formula & case & theory & remark & result \\
\hline
amorphous HfO2 with 6.7 × 10¹⁴ F atoms/cm² & reaction Ru(EtCp)2 → Ru(EtCp)* + EtCp* (Ru(EtCp)2 = bis(ethylcyclopentadienyl)ruthenium) at a full inhibitor layer of aniline (bound by aniline → aniline*; 3.3 per nm²), 1.19 nm² of surface per supercell & HSE06-D3(BJ)//r²SCAN+rVV10 & not checked against measurements; from a constrained structure, not a true saddle; one patch of a glass that a learned potential made; the slab has a lower form & TS energy relative to separated reactants 4.06 eV; activation energy Ea referenced to the adsorbed state 4.95 eV \\
SiOCH model surface of methylated a-SiO2 (2.8 Si-CH3/nm², 1.4 OH/nm²) & reaction [C2H3O2]* + Ru(PhEt)(Et-chd) → [C2H3O2]Ru(PhEt)* + Et-chd (Ru(PhEt)(Et-chd) = (1-ethyl-1,4-cyclohexadiene)(ethylbenzene)ruthenium) at a full inhibitor layer of acetic acid (bound by AcOH + OH* → C2H3O2* + H2O; 0.7 per nm²), 1.45 nm² surface unit cell, gas-phase pressure of 10 Pa & transition-state theory on ωB97M-V//r²SCAN+rVV10 & not checked against measurements; no saddle was found; one patch of a glass that a learned potential made; the products lie above the transition state; the slab may have a lower form; with estimated vibrations & log10 of the reactive sticking coefficient at 250 °C -24.7 \\
clean Ru(0001) & reaction [C12H28NSi]* + Hf(NMe2)4 → NMe2* + [C12H28NSi]Hf(NMe2)3* (Hf(NMe2)4 = tetrakis(dimethylamido)hafnium) at a full inhibitor layer of (dimethylamino)dimethyl(octyl)silane (bound by SiMe2(nOct)(NMe2) → SiC12H28N* + ½ H2; 1.9 per nm²), 1.57 nm² of surface per supercell & r²SCAN+rVV10 & an unconfirmed saddle & Bader charge on the reacting Ru atom in the transition state 0.06 e \\
TiN (100), bare & reaction Mo(cht)(CO)3 → C10H7MoO3* + H* (by C-H scission, on the surface's metal atoms; Mo(cht)(CO)3 = tricarbonyl(cycloheptatriene)molybdenum) at a full inhibitor layer of ethanol (bound by EtOH → C2H5O* + ½ H2; 6.7 per nm²), 1.78 nm² of surface per supercell & optB88-vdW//r²SCAN+rVV10 & not checked against measurements; from a constrained structure, not a true saddle; other bonds change too & TS energy relative to separated reactants 2.77 eV; inhibitor-induced shift in transition-state energy (inhibited minus uninhibited surface, each at its best site) 3.23 eV \\
clean Cu(111) & HfCl4 adsorbed on a full inhibitor layer of 1,3-diisopropylimidazol-2-ylidene (bound by IiPr → IiPr*; 1.3 per nm²), less one molecule per cell,, 1.48 nm² surface unit cell, gas-phase pressure of 10 Pa & transition-state theory on r²SCAN+rVV10 & not checked against measurements; with estimated vibrations & common logarithm of the fraction of sites occupied by the intact molecule at equilibrium at 250 °C, disregarding reactions 0.0 \\
clean W(110) & reaction Hf(NMe2)4 → Hf(NMe2)3* + NMe2* (Hf(NMe2)4 = tetrakis(dimethylamido)hafnium) at a full inhibitor layer of 1-hexene (bound by BuCHCH2 → C6H11* + ½ H2; 3.4 per nm²), less one molecule per cell,, 1.48 nm² surface unit cell, gas-phase pressure of 10 Pa & transition-state theory on optB88-vdW//r²SCAN+rVV10 & not checked against measurements; the product can fall back, so it assumes a further step that takes 1 s; with estimated vibrations & common logarithm of the net per-site reaction rate in s⁻¹ at 150 °C, competition from other reactions ignored -25.9; common logarithm of the net per-site reaction rate in s⁻¹ at 250 °C, competition from other reactions ignored -24.7; common logarithm of the net per-site reaction rate in s⁻¹ at 350 °C, competition from other reactions ignored -23.9 \\